Computed values

1. methylated a-SiO2 representing SiOCH, with surface densities of 2.8 nm⁻² for Si-CH3 and 1.4 nm⁻² for OH, reaction Ru(tmm)(CO)3 → Ru(tmm)(CO)2* + CO (Ru(tmm)(CO)3 = tricarbonyl(trimethylenemethane)ruthenium) at a full inhibitor layer of (dimethylamino)trimethylsilane (bound by SiMe3(NMe2) + H* → SiC3H9* + C2H7N; 0.7 per nm²), cell footprint 1.45 nm²: rev-vdW-DF2//r2SCAN+rVV10 (remark: not checked against measurements; one patch of a glass that a learned potential made; the slab may have a lower form) transition-state energy referenced to the reactants at infinite separation 1.43 eV, surface reaction barrier starting from the adsorbed state 1.91 eV, inhibitor-induced shift in transition-state energy (inhibited minus uninhibited surface, each at its best site) 0.22 eV, ΔE, separated reactants → adsorbed products 1.25 eV, reaction energy from the separated reactants to the separated products 1.45 eV
2. hydrogen-passivated Si0.5Ge0.5(100)-2×1 surface with a single H bonded to every dimer atom, etch step (*Si)2(*SiH)Ge(OH) + H2O(g) + H2O(g) → (*Si)(*SiH)Ge(OH)2 + *SiH + H2O(g) (H2O breaking the Ge-Si back bond, with a second H2O as the proton's relay), attack on the 2.41 Å bond of the Ge with pre-reaction bonds to O (1.81 Å) and Si (2.40, 2.41, 2.46 Å), in a cell of 1.22 nm²: HSE06-D3(BJ)//r2SCAN+rVV10 (remark: its k-points omit Γ, so the gap may be too wide; one random arrangement of the alloy) computed electronic gap of the starting thin slab model, counting surface states 2.05 eV, highest occupied level of the slab relative to the vacuum level before reaction -5.34 eV, lowest unoccupied level of the slab relative to the vacuum level before reaction -3.29 eV, computed transition-state bandgap of the thin slab with surface states 2.01 eV, computed band gap Eg of the thin slab after reaction (surface states included, any gas-phase product removed) 2.16 eV, highest occupied energy level of the slab relative to vacuum after the reaction step and removal of any gaseous product -5.34 eV
3. amorphous In-Ga-Zn-O (In:Ga:Zn = 4:2:3), Zn atom (bonded to 5 O at 2.05 to 2.22 Å), melt-quench model no. 2, without defects: r2SCAN with semicore states (remark: such values missed their lab check; a learned potential made the glass; the sign means little, as η is near 1) ⁶⁷Zn quadrupolar coupling constant C_Q -9.8 MHz
4. overlayer of CHC on Al-terminated RuAl(100), 1.07 nm² of surface per periodic cell: r2SCAN+rVV10//rev-vdW-DF2 (remark: not checked against measurements; at best metastable in rev-vdW-DF2) average formation energy per adsorbate with respect to CH4 and H2 gases, 11.2 adsorbates/nm² 4.22 eV
5. adsorbed Ag cluster of size n = 6 on Pt(111), minimum-energy configuration found, non-reacted with the surface: RPBE (remark: the same calculation in r2SCAN+rVV10 missed its lab check) per-atom dissociation energy of the supported cluster into isolated adatoms 0.04 eV, E_(N−1) + E1 − EN (adsorbed clusters and isolated adatom) 0.08 eV, E_form per atom (vs. bulk metal) -0.13 eV, Eb = (E_slab + n E_atom − E_cluster/slab)/n 2.15 eV, fragmentation energy, N → 4 + 2 atoms, both fragments adsorbed 0.18 eV, fragmentation energy, N → 3 + 3 atoms, both fragments adsorbed 0.14 eV
6. Ti at the symmetric [1-100] tilt grain boundary with (11-21) boundary plane in hcp Ru, solute replacing Ru at 0.7 Å from the GB plane, coverage of 1 atom per 0.84 nm²: DFT-r2SCAN (remark: this method missed its lab check) segregation energy ΔE_seg from a bulk Ru substitutional site (negative if bound) -0.41 eV
7. Os (P63/mmc, No. 194), freestanding 0.43 nm (0001) film, thickness 2 ML, temperature 300 K, current direction [1-100]: PBEsol on rescaled r2SCAN geometries (remark: not checked against measurements) Sharvin conductance per width GSh/W at a Fermi-level offset of -0.2 eV 7.77 G₀/nm, Sharvin conductance per width GSh/W at a Fermi-level offset of -0.1 eV 7.91 G₀/nm, Sharvin conductance per width GSh/W at a Fermi-level offset of +0.1 eV 9.80 G₀/nm, Sharvin conductance per width GSh/W at a Fermi-level offset of +0.2 eV 10.4 G₀/nm
8. amorphous In-Ga-Zn oxide (In:Ga:Zn = 5:1:6), O atom (neighbours Zn at 1.91 Å (which has 4 O), Zn at 1.98 Å (4 O), In at 2.10 Å (4 O); 1.74 Å from the defect) at an O vacancy (charge +2; the missing O was bonded to 2 In and 2 Zn; nearest metals In at 2.2 Å, Zn at 2.2 Å, Zn at 2.2 Å, In at 2.3 Å and Zn at 3.6 Å): DFT-r2SCAN (remark: not checked against measurements; a learned potential made the glass; includes a lasting rearrangement of the glass; without the cell's charged background, about 0.2 eV higher per unit of positive charge; with the core hole its sign may differ) initial-state O 1s core-level binding energy shift relative to the O average in the defect-free film 0.20 eV, O 1s binding energy shift without final-state effects, relative to the same atom in the absence of the defect 0.91 eV